{"formula": "K2N3", "sg": "Fdd2", "xc": "r2SCAN+rVV10", "optical dielectric constant (real part, 633 nm)": -0.22, "dielectric loss factor ε″ at 633 nm wavelength": 3.0}
{"formula": "strontium cobalt rhenium oxide Sr2CoReO6", "sg": "R-3", "xc": "r2SCAN+U", "optical dielectric constant (real part, 633 nm)": 6.9, "dielectric loss factor ε″ at 633 nm wavelength": 2.5}